r2SCAN+rVV10 run on Ca1 Sn5 Te6 in C2/m finished: frequency of the highest phonon mode = 178 cm⁻¹, highest zone-center longitudinal optical phonon frequency = 176 cm⁻¹, first moment of the normalized phonon density of states = 85 cm⁻¹, Debye temp. (from avg. phonon frequency) = 162 K, maximum phonon gap width Δω_max = 31 cm⁻¹, zero-point energy correction = 15.7 meV atom⁻¹
DFT (r2SCAN) run on tetragonal zircon BiVO4 in I41/amd finished: frequency of the highest phonon mode = 930 cm⁻¹, highest zone-center longitudinal optical phonon frequency = 929 cm⁻¹, first moment of the normalized phonon density of states = 342 cm⁻¹, Debye temp. (from avg. phonon frequency) = 655 K, maximum phonon gap width Δω_max = 279 cm⁻¹, zero-point energy correction = 63.5 meV atom⁻¹
DFT (r2SCAN) run on O2 Sr1 Zn1 in Pnma finished: frequency of the highest phonon mode = 655 cm⁻¹, highest zone-center longitudinal optical phonon frequency = 655 cm⁻¹, first moment of the normalized phonon density of states = 269 cm⁻¹, Debye temp. (from avg. phonon frequency) = 517 K, maximum phonon gap width Δω_max = 0 cm⁻¹, zero-point energy correction = 50.1 meV atom⁻¹
DFT (r2SCAN) run on shandite-type Pd3Tl2S2 finished: frequency of the highest phonon mode = 342 cm⁻¹, first moment of the normalized phonon density of states = 142 cm⁻¹, Debye temp. (from avg. phonon frequency) = 272 K, maximum phonon gap width Δω_max = 64 cm⁻¹, zero-point energy correction = 26.3 meV atom⁻¹, heat capacity per unit mass at constant volume and 298 K = 0.209 J g⁻¹ K⁻¹
DFT (r2SCAN) run on O6 Sn1 V2 in P-31m (remark: has imaginary modes; may be too low, without LO-TO splitting) finished: frequency of the highest phonon mode = 770 cm⁻¹
r2SCAN+rVV10 run on Ba2 Bi2 Mn2 O1 in P63/mmc (remark: may be too low, without LO-TO splitting) finished: frequency of the highest phonon mode = 624 cm⁻¹
DFT (r2SCAN) run on Ca1 F1 Mg1 O4 V1 in C2/c finished: frequency of the highest phonon mode = 941 cm⁻¹, highest zone-center longitudinal optical phonon frequency = 941 cm⁻¹, first moment of the normalized phonon density of states = 378 cm⁻¹, Debye temp. (from avg. phonon frequency) = 725 K, maximum phonon gap width Δω_max = 188 cm⁻¹, zero-point energy correction = 70.2 meV atom⁻¹
r2SCAN+rVV10 run on 4H-PbI2 in P63mc finished: frequency of the highest phonon mode = 127 cm⁻¹, first moment of the normalized phonon density of states = 65 cm⁻¹, Debye temp. (from avg. phonon frequency) = 125 K, maximum phonon gap width Δω_max = 9 cm⁻¹, zero-point energy correction = 12.1 meV atom⁻¹, heat capacity per unit mass at constant volume and 298 K = 0.161 J g⁻¹ K⁻¹ [experimental value: PbI2 (CdI2 type, P-3m1): Debye temperature 99.4 K (298 K, from elastic constants, Hill average of single-crystal elastic constants, Brillouin scattering)]
r2SCAN+U run on CuCoAlO4 in P4122 (remark: may be too low, without LO-TO splitting) finished: frequency of the highest phonon mode = 708 cm⁻¹
DFT (r2SCAN) run on S1 Ta2 in Pbcm finished: frequency of the highest phonon mode = 392 cm⁻¹, first moment of the normalized phonon density of states = 194 cm⁻¹, Debye temp. (from avg. phonon frequency) = 372 K, maximum phonon gap width Δω_max = 22 cm⁻¹, zero-point energy correction = 36.0 meV atom⁻¹, heat capacity per unit mass at constant volume and 298 K = 0.174 J g⁻¹ K⁻¹
DFT (r2SCAN) run on Al1 O16 Rh3 Sr8 in I-42m (remark: has imaginary modes; may be too low, without LO-TO splitting) finished: frequency of the highest phonon mode = 754 cm⁻¹
DFT (r2SCAN) run on Ca2AuAs in Fm-3m finished: frequency of the highest phonon mode = 250 cm⁻¹, first moment of the normalized phonon density of states = 118 cm⁻¹, Debye temp. (from avg. phonon frequency) = 226 K, maximum phonon gap width Δω_max = 18 cm⁻¹, zero-point energy correction = 22.0 meV atom⁻¹, heat capacity per unit mass at constant volume and 298 K = 0.274 J g⁻¹ K⁻¹
r2SCAN+U run on Bi1 Cr1 O6 W1 in P42nm finished: frequency of the highest phonon mode = 821 cm⁻¹, first moment of the normalized phonon density of states = 351 cm⁻¹, Debye temp. (from avg. phonon frequency) = 673 K, maximum phonon gap width Δω_max = 56 cm⁻¹, zero-point energy correction = 65.2 meV atom⁻¹, heat capacity per unit mass at constant volume and 298 K = 0.319 J g⁻¹ K⁻¹
r2SCAN+rVV10 run on MgCd3Te4 in Amm2 finished: frequency of the highest phonon mode = 268 cm⁻¹, highest zone-center longitudinal optical phonon frequency = 267 cm⁻¹, first moment of the normalized phonon density of states = 116 cm⁻¹, Debye temp. (from avg. phonon frequency) = 222 K, maximum phonon gap width Δω_max = 78 cm⁻¹, zero-point energy correction = 21.6 meV atom⁻¹
DFT (r2SCAN) run on Ca3 Ga2 N4 in C2/m finished: frequency of the highest phonon mode = 705 cm⁻¹, highest zone-center longitudinal optical phonon frequency = 705 cm⁻¹, first moment of the normalized phonon density of states = 323 cm⁻¹, Debye temp. (from avg. phonon frequency) = 620 K, maximum phonon gap width Δω_max = 0 cm⁻¹, zero-point energy correction = 60.1 meV atom⁻¹
DFT (r2SCAN) run on LaZnPO in P4/nmm finished: frequency of the highest phonon mode = 547 cm⁻¹, highest zone-center longitudinal optical phonon frequency = 547 cm⁻¹, first moment of the normalized phonon density of states = 221 cm⁻¹, Debye temp. (from avg. phonon frequency) = 424 K, maximum phonon gap width Δω_max = 0 cm⁻¹, zero-point energy correction = 41.1 meV atom⁻¹
r2SCAN+U run on double perovskite Sm2NiMnO6 finished: frequency of the highest phonon mode = 670 cm⁻¹, highest zone-center longitudinal optical phonon frequency = 660 cm⁻¹, first moment of the normalized phonon density of states = 344 cm⁻¹, Debye temp. (from avg. phonon frequency) = 660 K, maximum phonon gap width Δω_max = 14 cm⁻¹, zero-point energy correction = 64.0 meV atom⁻¹
DFT (r2SCAN) run on As2 La1 O2 Y1 Zn2 in P4mm finished: frequency of the highest phonon mode = 559 cm⁻¹, highest zone-center longitudinal optical phonon frequency = 544 cm⁻¹, first moment of the normalized phonon density of states = 206 cm⁻¹, Debye temp. (from avg. phonon frequency) = 394 K, maximum phonon gap width Δω_max = 49 cm⁻¹, zero-point energy correction = 38.2 meV atom⁻¹
DFT (r2SCAN) run on Ho1 P1 S4 in I41/acd finished: frequency of the highest phonon mode = 605 cm⁻¹, highest zone-center longitudinal optical phonon frequency = 605 cm⁻¹, first moment of the normalized phonon density of states = 251 cm⁻¹, Debye temp. (from avg. phonon frequency) = 481 K, maximum phonon gap width Δω_max = 122 cm⁻¹, zero-point energy correction = 46.6 meV atom⁻¹
DFT (r2SCAN) run on Dy1 Li1 Se2 in R-3m finished: frequency of the highest phonon mode = 315 cm⁻¹, highest zone-center longitudinal optical phonon frequency = 314 cm⁻¹, first moment of the normalized phonon density of states = 138 cm⁻¹, Debye temp. (from avg. phonon frequency) = 266 K, maximum phonon gap width Δω_max = 0 cm⁻¹, zero-point energy correction = 25.7 meV atom⁻¹
DFT (r2SCAN) run on CoCr2SeS3 in Imm2 finished: frequency of the highest phonon mode = 383 cm⁻¹, highest zone-center longitudinal optical phonon frequency = 379 cm⁻¹, first moment of the normalized phonon density of states = 233 cm⁻¹, Debye temp. (from avg. phonon frequency) = 447 K, maximum phonon gap width Δω_max = 7 cm⁻¹, zero-point energy correction = 43.4 meV atom⁻¹
DFT (r2SCAN) run on Hg2 O7 Sb2 in Fd-3m finished: frequency of the highest phonon mode = 828 cm⁻¹, first moment of the normalized phonon density of states = 337 cm⁻¹, Debye temp. (from avg. phonon frequency) = 646 K, maximum phonon gap width Δω_max = 87 cm⁻¹, zero-point energy correction = 62.6 meV atom⁻¹, heat capacity per unit mass at constant volume and 298 K = 0.283 J g⁻¹ K⁻¹
r2SCAN+rVV10 run on Cl9 Rb3 Sc2 in R-3c finished: frequency of the highest phonon mode = 392 cm⁻¹, highest zone-center longitudinal optical phonon frequency = 392 cm⁻¹, first moment of the normalized phonon density of states = 148 cm⁻¹, Debye temp. (from avg. phonon frequency) = 284 K, maximum phonon gap width Δω_max = 30 cm⁻¹, zero-point energy correction = 27.5 meV atom⁻¹
DFT (r2SCAN) run on F3 Ir1 in R-3c finished: frequency of the highest phonon mode = 601 cm⁻¹, highest zone-center longitudinal optical phonon frequency = 601 cm⁻¹, first moment of the normalized phonon density of states = 323 cm⁻¹, Debye temp. (from avg. phonon frequency) = 620 K, maximum phonon gap width Δω_max = 60 cm⁻¹, zero-point energy correction = 60.1 meV atom⁻¹